DFT results

r²SCAN run on tantalum carbide (Ta6C5) [C2/m, monoclinic] finished: formation energy = -0.72 eV/atom
r2SCAN+rVV10 run on I4/mcm Ta2Ni(101) on Fm-3m CaS(100) (remark: this method failed a lab check: work of separation) finished: ideal work of separation (W_sep) = 1.56 J m⁻²
r2SCAN+rVV10 with HSE06 band edges run on CaF2(110) [Fm-3m]/Ca2SnO4(101) [Pbam] junction, coincidence cell 2 finished: valence band offset ΔE_v (positive if lower in the substrate) = -2.51 eV, conduction band offset ΔE_c (positive if lower in the substrate) = 2.51 eV
r2SCAN+rVV10 run on P63/mmc MoS2(0001) on P-3m1 HfSe2(0001), fit 2 finished: ideal work of separation (W_sep) = 0.277 J m⁻², shortest interatomic distance across the interface = 3.42 angstrom, interface dipole Δ = 0.0202 eV
r2SCAN+rVV10 run on Nb3Te(100) [Pm-3n] on top of WO3(001) [P4/nmm] finished: shortest interatomic distance across the interface = 2.13 angstrom, interface dipole Δ = -2.19 eV
HSE06 + spin-orbit coupling run on InGaAs (In content 18.75%)/AlGaAs (Al content 18.75%) heterojunction (substrate: GaAs(001)) finished: conduction band offset ΔE_c (positive if lower in the first layer) = 0.314 eV, valence band offset ΔE_v (positive if lower in the second layer) = 0.186 eV, computed bandgap of the first layer = 1.03 eV, computed bandgap of the second layer = 1.53 eV
HSE06 + spin-orbit coupling run on InGaSb (In content 18.75%)/In0.0625Al0.9375As0.1875Sb0.8125 heterojunction (substrate: GaSb(001)) finished: conduction band offset ΔE_c (positive if lower in the first layer) = 0.439 eV, valence band offset ΔE_v (positive if lower in the second layer) = 0.587 eV, computed bandgap of the first layer = 0.425 eV, computed bandgap of the second layer = 1.45 eV
r²SCAN run on Hf2NiRu intermetallic [Fm-3m, cubic] finished: magnetic moment per atom = 0.00 μB/atom